First-principles data

Q: What does GGA-PBEsol give for a neutral vacancy on the Ti sublattice in WTiSi (space group Pnma, no. 62) (supercell size: 24 atoms)?
A: The density of electronic states g(E) within roughly 0.4 eV on either side of the Fermi level is 0.417 states/eV per atom.

Task: estimate the r²SCAN result for Pt₂GdGe₂ (space group P4/nmm, no. 129).
Answer: density of electronic states g(E) within roughly 0.4 eV on either side of the Fermi level 0.483 states/eV per atom, spin polarization ratio near the Fermi energy -5.44 % and largest single-site spin moment (m_max) 6.828 Bohr magnetons

Q: What does r²SCAN give for Sc₄Y₂AsS₅ (space group P1, no. 1)?
A: The density of electronic states g(E) within roughly 0.4 eV on either side of the Fermi level is 0.475 states/eV per atom, the Hill-averaged shear modulus G_H is 56.07 GPa, the modulus of elasticity (Hill average) is 141.3 GPa, the formation energy referenced to the C2/m phases of Sc₆AsS₅ and Y₆AsS₅ is 21.18 meV atom⁻¹, the VRH Poisson's ratio is 0.260 and the polycrystalline longitudinal sound velocity is 6.397 km/s.

Task: estimate the MS0 result for substitutional Ga on the As site in RuTaBaAs₂ (space group I-4m2, no. 119) (1-in-10 replacement).
Answer: density of electronic states g(E) within roughly 0.4 eV on either side of the Fermi level 0.445 states/eV per atom

Task: estimate the GGA-PBEsol result for substitutional Au on the Mo site in Mo₃Zn₂O₈ (space group P6₃mc, no. 186) (1-in-6 replacement) (remark: doubtful: this method may have relaxed the cell to another structure than the given one).
Answer: density of electronic states g(E) within roughly 0.4 eV on either side of the Fermi level 0.167 states/eV per atom

Task: estimate the PBEsol+SOC result for NbCo2Ni (space group R-3m).
Answer: density of electronic states g(E) within roughly 0.4 eV on either side of the Fermi level 0.833 states/eV per atom, largest single-site spin moment (m_max) 0.244 Bohr magnetons and max. abs. orbital moment on a single atom 0.009 Bohr magnetons

Q: What does vdW-DF-cx give for the neutral P self-interstitial in CuNiSr₂P₂ (space group P-6m2, no. 187) (supercell size: 24 atoms)?
A: The density of electronic states g(E) within roughly 0.4 eV on either side of the Fermi level is 0.309 states/eV per atom.

Task: estimate the rSCAN result for SnTlTi₆C₂ (space group Fm-3m, no. 225).
Answer: density of electronic states g(E) within roughly 0.4 eV on either side of the Fermi level 0.860 states/eV per atom

Task: estimate the LDA result for a neutral vacancy on the Se sublattice in a sheet of Nb₂CSSe (supercell size: 35 atoms).
Answer: density of electronic states g(E) within roughly 0.4 eV on either side of the Fermi level 0.315 states/eV per atom

Q: What does HSE give for substitutional Mg on the Ag site in Zn₄AgBa₂Ge₃ (space group P-4m2, no. 115) (1-in-4 replacement)?
A: The density of electronic states g(E) within roughly 0.4 eV on either side of the Fermi level is 0.273 states/eV per atom.

Q: What does BEEF-vdW give for Sn₂La₂Sr (space group P4/mbm, no. 127)?
A: The density of electronic states g(E) within roughly 0.4 eV on either side of the Fermi level is 0.844 states/eV per atom.

Task: estimate the HSE result for InAg₃La₃ (space group P-1, no. 2).
Answer: density of electronic states g(E) within roughly 0.4 eV on either side of the Fermi level 0.835 states/eV per atom

Task: estimate the r2SCAN+SOC result for a neutral Si vacancy in ZrPtSi (space group P63mc) (36-atom cell).
Answer: density of electronic states g(E) within roughly 0.4 eV on either side of the Fermi level 0.298 states/eV per atom

Task: estimate the r²SCAN result for AgAuPdSc (space group I-4m2, no. 119).
Answer: density of electronic states g(E) within roughly 0.4 eV on either side of the Fermi level 0.393 states/eV per atom

Q: What does HSE give for a neutral Cu-on-Y antisite in Y2Pt3CuGe4 (space group P-4m2) (30-atom cell)?
A: The density of electronic states g(E) within roughly 0.4 eV on either side of the Fermi level is 0.342 states/eV per atom.

Task: estimate the rMS-RPBEl result for substitutional Se on the Te site (4-fold site) in Sn₃MoS₄Te₄ (space group Cm, no. 8) (1-in-8 replacement) (remark: doubtful: the cells may differ in a second way, such as a distortion that only some of them made, so their differences needn't come from the stated change).
Answer: density of electronic states g(E) within roughly 0.4 eV on either side of the Fermi level 0.392 states/eV per atom